DFT results

RPBE//r2SCAN+rVV10 run on α-cristobalite SiO2(101) with 4.9 single silanols per nm², reaction O-H* + SiH3(NEt2) → O-SiH3* + HNEt2 (first ligand exchange), 1.63 nm² cell (remark: r2SCAN+rVV10 missed its lab check on barriers) finished: activation barrier (from the adsorbed state) = 0.45 eV, transition-state energy (relative to the separated reactants) = 0.46 eV, reverse barrier (from the adsorbed products) = 0.81 eV, overall barrier (largest rise from any state to a later one, desorption included) = 0.46 eV
r2SCAN+rVV10 run on bare monoclinic HfO2(-111), reaction AlMe2* → AlMe* + Me* (further dissociation; following AlMe3 → AlMe2* + Me*; the grafted Al is bonded to two O of the surface), 1.31 nm² cell (remark: not checked against measurements) finished: activation barrier = 0.84 eV, reverse barrier = 0.01 eV
HSE06-D3(BJ)//r2SCAN+rVV10 run on clean Si(001)-2×1, with its top two layers of Ge, reaction SiH3CH3(g) → SiH2CH3* + H* (dissociative adsorption) at the two atoms of one dimer (bare Ge and bare Ge), 2.36 nm² cell (remark: r2SCAN+rVV10 missed its lab check on barriers; a lower path may exist) finished: activation barrier (from the adsorbed state) = 0.70 eV, transition-state energy (relative to the separated reactants) = 0.13 eV, reverse barrier = 1.81 eV, overall barrier (largest rise from any state to a later one) = 0.70 eV
r2SCAN+rVV10 run on Br/Si(100)-(2×1) with Br-Si-Si-Br dimers, etch step (*Si)2SiBr2 + HCl(g) → (*Si)SiBr2Cl + *SiH (HCl breaking the Si-Si back bond; once the site has reacted with 1 Br2), 1.18 nm² slab model (remark: this method missed its lab check on barriers; a barrierless path may exist; a lower path may exist; includes the strain of a crowded layer; one ligand starts as a bridge to another atom) finished: activation barrier (from the adsorbed state) = 2.10 eV, transition-state energy (relative to the separated reactants) = 1.88 eV, reverse barrier = 1.63 eV
RPBE//r2SCAN+rVV10 run on Ge(111):H (1 H per top Ge), etch step (*Ge)Si(OH)3 + H2O(g) → *GeH + Si(OH)4(g) (H2O breaking the last Si-Ge back bond), 1.25 nm² slab model (remark: r2SCAN+rVV10 missed its lab check on barriers) finished: activation barrier (from the adsorbed state) = 1.18 eV, transition-state energy (relative to the separated reactants) = 0.99 eV, reverse barrier (from the adsorbed products) = 1.72 eV